tetragonal NaTaO3 (P4/mbm): calculated and measured properties

Lattice constant a
- measured: 5.508 Å (tetragonal perovskite, powder, sol-gel, 50 nm crystallites, X-ray diffraction)
- calculated, PBEsol: 5.491 Å
- calculated, LDA: 5.427 Å
- calculated, PBE: 5.548 Å

Lattice constant c
- measured: 3.882 Å (tetragonal perovskite, powder, sol-gel, 50 nm crystallites, X-ray diffraction)
- calculated, PBEsol: 3.958 Å
- calculated, PBE: 3.987 Å
- calculated, LDA: 3.936 Å